Simulation summary

## oxygen vacancy near the a-HfO2/a-Al2O3 interface, 1.9 Å into the amorphous HfO2 from interface 1, total charge 0, reaction: the O vacancy + H2 → 2 H on its cations
r²SCAN+rVV10 results
remark: one path at one site in one model; not checked against measurements
forward barrier: 0.11 eV
reverse barrier: 1.39 eV
reaction energy (final less initial state): -1.28 eV

## polar orthorhombic (Pca21) HfO2 with N on 3.12% of the anion sites and compensating vacancies on 1.56% of the O sites, (111) film at -2% biaxial strain, Hf32O61N2 cell, single domain, axis 1 the long one and 3 along the polarization as counted from fluorite
r²SCAN+rVV10 results
clamped-ion piezoelectric constant e33: 0.60 C/m²
internal-strain part of the piezoelectric constant e33: -1.99 C/m²
clamped-ion elastic constant C33: 479 GPa

## low-density amorphous InGaZnO4 (5.24 g/cm³), O atom (bonded to 2 In, 1 Ga and 1 Zn; 2.59 Å from the defect) at an O vacancy holding two H (charge +2; as one H on metal and a hydroxyl; the missing O was bonded to 2 In and 2 Zn; nearest metals In at 2.0 Å, In at 2.2 Å, Zn at 2.2 Å, Zn at 2.3 Å and Ga at 3.4 Å)
DFT (r2SCAN) results
remark: not checked against measurements; a learned potential made the glass; without the cell's charged background, about 0.2 eV higher per unit of positive charge; with the core hole its sign may differ
initial-state O 1s binding-energy shift (relative to its element's mean in the defect-free film): 0.27 eV
initial-state O 1s binding-energy shift (relative to the same atom without the defect): 0.40 eV

## the gas-phase reaction PH2(NEt2) → PH + HNEt2
transition-state theory on ωB97M(2)//PBE0-D3(BJ) results
remark: not checked against measurements; the products need a change of spin
log10 of the high-pressure rate constant in s⁻¹ (200 °C): -10.6
log10 of the high-pressure rate constant in s⁻¹ (300 °C): -6.4
log10 of the high-pressure rate constant in s⁻¹ (400 °C): -3.4

## CH3CH* dissociation to CH3C* + H* on Ni-terminated δ-Ni2Si(100) (cell axes ordered b < a < c)
rev-vdW-DF2 results
remark: not checked against measurements
reaction energy (each species adsorbed separately): 0.23 eV

## gas-phase dissociative electron attachment e⁻ + Mg(iPr-amd)2 → Mg(iPr-amd) + iPr-amd⁻, iPr-amd: N,N'-diisopropylacetamidinato
B2GP-PLYP-D3(BJ)//ωB97X-D3(BJ) results
remark: not checked against measurements
thermochemical threshold energy at 0 K: 2.76 eV

## a-In–Ga–Zn–O with cation ratio In:Ga:Zn = 10:1:1, O atom (bonded to 3 In and 1 Ga; 3.55 Å from the defect) at interstitial H (charge -1; as H on metal; nearest metals In at 1.8 Å, In at 1.9 Å, Ga at 3.1 Å, Ga at 3.3 Å and In at 3.3 Å)
LAK on r²SCAN geometries results
remark: such values missed their lab check; a learned potential made the glass; usually not the lowest form at this charge; includes a lasting rearrangement of the glass
quadrupole coupling C_Q of ¹⁷O: -1.74 MHz

## pyridine adsorbed on fluorinated rutile TiO2(110), with 5.2 terminal F and 5.2 bridging F per nm², coverage 0.87 per nm², intact
r²SCAN+rVV10 results
remark: the surface is metastable, as it has a lower form
shortest bond from adsorbate N to surface Ti: 2.26 Å